DFT results

rhombohedral B1 Cl2 Cs1 O3 Zn2 (No. 155)
functional: r²SCAN shifted to the HSE06 gap
static refractive index n(0): 1.56
optical dielectric constant: 2.43
RI at 589 nm: 1.57
optical birefringence (λ → ∞): 0.015
birefringence value (Δn) at λ = 589 nm: 0.017
Abbe number V$_{d}$: 54

YAlGeO$_{5}$ (#15)
functional: r²SCAN shifted to the HSE06 gap
static refractive index n(0): 1.83
optical dielectric constant: 3.36
RI at 589 nm: 1.85
optical birefringence (λ → ∞): 0.092
birefringence value (Δn) at λ = 589 nm: 0.096
Abbe number V$_{d}$: 53

K$_{3}$CrW$_{2}$O$_{9}$ (#164)
functional: r²SCAN+U shifted to the HSE06 gap
static refractive index n(0): 2.26
optical dielectric constant: 5.11
RI at 589 nm: 2.37
optical birefringence (λ → ∞): 0.027
birefringence value (Δn) at λ = 589 nm: 0.032
Abbe number V$_{d}$: 15

TlNiRhCl$_{6}$ (#149)
functional: r²SCAN+U+rVV10 shifted to the HSE06 gap
static refractive index n(0): 2.02
optical dielectric constant: 4.09
RI at 589 nm: 2.11
optical birefringence (λ → ∞): 0.010
birefringence value (Δn) at λ = 589 nm: 0.015
Abbe number V$_{d}$: 14

BeCdSi$_{2}$As$_{4}$ (#82)
functional: r²SCAN shifted to the HSE06 gap
static refractive index n(0): 3.20
optical dielectric constant: 10.2
RI at 589 nm: 3.79
optical birefringence (λ → ∞): 0.037
birefringence value (Δn) at λ = 589 nm: 0.167
E$_{onset}$ (direct absorption, α = 1/μm): 2.04 eV

Sb$_{2}$XeF$_{12}$ (#4)
functional: r²SCAN+rVV10 shifted to the HSE06 gap
static refractive index n(0): 1.50
optical dielectric constant: 2.24
RI at 589 nm: 1.51
optical birefringence (λ → ∞): 0.078
birefringence value (Δn) at λ = 589 nm: 0.085
Abbe number V$_{d}$: 49

CaNb2O(P4O13)(P2O7) (C2/m)
functional: r²SCAN shifted to the HSE06 gap
static refractive index n(0): 1.68
optical dielectric constant: 2.82
RI at 589 nm: 1.71
optical birefringence (λ → ∞): 0.063
birefringence value (Δn) at λ = 589 nm: 0.071
Abbe number V$_{d}$: 30

Cs$_{2}$NaIrH$_{6}$ (#164)
functional: r²SCAN shifted to the HSE06 gap
static refractive index n(0): 1.74
optical dielectric constant: 3.03
RI at 589 nm: 1.78
optical birefringence (λ → ∞): 0.014
birefringence value (Δn) at λ = 589 nm: 0.015
Abbe number V$_{d}$: 25

SrHgI2 (R-3m)
functional: r²SCAN+rVV10 shifted to the HSE06 gap
static refractive index n(0): 1.97
optical dielectric constant: 3.88
RI at 589 nm: 2.04
optical birefringence (λ → ∞): 0.032
birefringence value (Δn) at λ = 589 nm: 0.041
Abbe number V$_{d}$: 18

Cu9O2(SeO3)4Cl6 (C2/m)
functional: r²SCAN shifted to the HSE06 gap
static refractive index n(0): 1.95
optical dielectric constant: 3.82
RI at 589 nm: 2.04
optical birefringence (λ → ∞): 0.100
birefringence value (Δn) at λ = 589 nm: 0.114
Abbe number V$_{d}$: 13

KHgSbBr$_{6}$ (#149)
functional: r²SCAN+rVV10 shifted to the HSE06 gap
static refractive index n(0): 2.09
optical dielectric constant: 4.35
RI at 589 nm: 2.20
optical birefringence (λ → ∞): 0.030
birefringence value (Δn) at λ = 589 nm: 0.040
Abbe number V$_{d}$: 12

Rb$_{3}$VOF$_{5}$ (#107)
functional: r²SCAN+U shifted to the HSE06 gap
static refractive index n(0): 1.51
optical dielectric constant: 2.28
RI at 589 nm: 1.52
optical birefringence (λ → ∞): 0.127
birefringence value (Δn) at λ = 589 nm: 0.138
Abbe number V$_{d}$: 59

K2SrZn2H8 (R-3m)
functional: r²SCAN shifted to the HSE06 gap
static refractive index n(0): 1.83
optical dielectric constant: 3.35
RI at 589 nm: 1.88
optical birefringence (λ → ∞): 0.034
birefringence value (Δn) at λ = 589 nm: 0.044
Abbe number V$_{d}$: 22

SrFe$_{2}$(PO$_{4}$)$_{2}$ (#14)
functional: r²SCAN+U shifted to the HSE06 gap
static refractive index n(0): 1.72
optical dielectric constant: 2.95
RI at 589 nm: 1.74
optical birefringence (λ → ∞): 0.024
birefringence value (Δn) at λ = 589 nm: 0.026
Abbe number V$_{d}$: 53